## low-density amorphous InGaZnO₄ (5.53 g/cm³), O atom (bonded to 1 In, 2 Ga and 1 Zn; 3.08 Å from the defect) at interstitial H (charge -1; as H on metal; nearest metals Zn at 1.8 Å, In at 1.9 Å, Ga at 2.6 Å, Zn at 2.7 Å and Ga at 3.4 Å)
LAK on r2SCAN geometries results
remark: such values missed their lab check; a learned potential made the glass; usually not the lowest form at this charge
quadrupole coupling C_Q of ¹⁷O: 2.15 MHz

## InAs:Zn (F-43m, N_Zn = 5.6×10²⁰ cm⁻³, 3.12% of In sites), periodically repeated neutral impurity, at the pure host's r2SCAN+rVV10 lattice constants, SOC not included
HSE06 on r2SCAN geometries results
remark: not checked against measurements
Fermi level below the valence band edge (undoped host with as many holes in jellium): 0.193 eV

## Si(100)-(2×1) with one NH₂ and one H on each dimer (NH₂ all on the same side of the row) and adsorbed HCOOH, molecular adsorption, coverage 0.85 nm⁻²
r2SCAN+rVV10 results
remark: not checked against measurements; at best metastable, as a reacted form is lower in r2SCAN+rVV10
adsorption energy (negative if bound): -0.68 eV

## β-Si₃N₄(0001) terminated with 6.0 NH₂ and 6.0 NH groups per nm², reaction N-H* + SiH4 → N-SiH3* + H2 (first ligand exchange), 1.50 nm² surface cell
transition-state theory on RPBE//r2SCAN+rVV10 results
remark: r2SCAN+rVV10 missed its lab check on barriers
log10 of the rate of crossing the barrier in s⁻¹ (from the gas at 1 Torr, per free site, 100 °C): -21.4
log10 of the rate of crossing the barrier in s⁻¹ (from the gas at 1 Torr, per free site, 200 °C): -16.4
log10 of the rate of crossing the barrier in s⁻¹ (from the gas at 1 Torr, per free site, 300 °C): -13.1
log10 of the rate of crossing the barrier in s⁻¹ (from the gas at 1 Torr, per free site, 400 °C): -10.8

## amorphous SiO₂ with 4.1 Si-CH₃ groups/nm², F atom (bonded to Si of the surface) of reacted F2 (split into F (on Si) and CH3F (with CH3 from the slab, with no bond to the surface)), at a coverage of 0.69/nm²
r2SCAN on r2SCAN+rVV10 geometries results
remark: one small patch, and a learned potential made the glass; other products may be lower
Bader charge of F (ground state): -0.85 e
Bader charge of F (with the core hole, counting its charge): -0.02 e
adsorbate's gain of Bader electrons with the core hole (which overstates the charge transfer): 0.17

## a-HfO₂ with a surface OH coverage of 6.7 per nm², reaction OH* + PhPO3H2 → C6H6O3P* + H2O (PhPO3H2 = phenylphosphonic acid), 1.19 nm² surface unit cell, gas-phase pressure of 10 Pa
transition-state theory on rev-vdW-DF2//r2SCAN+rVV10 results
remark: this method missed its lab check on sticking probabilities; no saddle was found; one patch of a glass that a learned potential made; other bonds change too; with estimated vibrations
log10 of the net rate per site in s⁻¹, ignoring competing reactions (150 °C): 4.3
log10 of the net rate per site in s⁻¹, ignoring competing reactions (250 °C): 1.3
log10 of the net rate per site in s⁻¹, ignoring competing reactions (350 °C): 0.8
log10 of the net rate per site in s⁻¹, ignoring competing reactions (450 °C): 0.8

## aqueous Si-Ge scission with OH⁻ as the etching species (SiH(GeH₃)₂-GeH₃ cluster for SiGe), explicit solvation by 3 further H2O, 1 mol dm⁻³ etchant, by an associative mechanism
LC-ωPBE-D3(BJ)/SMD//B3LYP-D4 results
remark: this method missed its lab check; no saddle was found, so a constrained structure stands in for it
Gibbs energy of the second transition state relative to the separated reactants (Si-Ge breaks, 25 °C): 64.9 kJ/mol

## *CH₃CH₂C(C)O → *CH₃CHC(C)O + *H over Mo(321)
harmonic transition-state theory on RPBE//rev-vdW-DF2 results
log10 of the forward rate constant in s⁻¹ (200 °C): 6.7
log10 of the forward rate constant in s⁻¹ (300 °C): 7.8
log10 of the forward rate constant in s⁻¹ (400 °C): 8.5
log10 of the backward rate constant in s⁻¹ (300 °C, per site at unit coverages): 7.5